According to one-shot HSE06 on r2SCAN+rVV10 orbitals and geometries, a T-phase (P42/nmc) ZrO2 (101) film with 6 layers of metal ions and vacuum on both sides (bare surfaces, (hkl) referred to 3.6 × 3.6 × 5.2 Å, 1 Sn-for-Zr substitution per 45 Å² cell, dopants in the middle layers) (remark: not checked against measurements) has a solution energy (taking up rutile SnO2 and giving off monoclinic ZrO2) of 0.481 eV per Sn.